DFT results

rock-salt magnesia, Li_Mg-N_O associate, charge -1, spin 1/2, about C4v symmetry, nucleus: Mg with 5 O at 2.08 to 2.15 Å and 1 N at 2.10 Å, 2.1 Å from the atom with the most spin, mean of 4 alike | r²SCAN on HSE06 geometries | ²⁵Mg nuclear quadrupole coupling constant: -6.07 MHz | atomic spin population (Voronoi partitioning): -0.003 electrons
corundum (aluminium oxide), C_Al-Mg_Al associate, charge +3, spin 3/2, about C1 symmetry, nucleus: Mg with 6 O at 1.94 to 2.11 Å, part of the defect, 3.57 Å from the atom with the most spin | HSE06 (remark: the ground state is unsure) | ²⁵Mg nuclear quadrupole coupling constant: 10.6 MHz | asymmetry parameter of the electric-field-gradient (EFG) tensor: 0.48 | atomic spin population (Voronoi partitioning): 0.000 electrons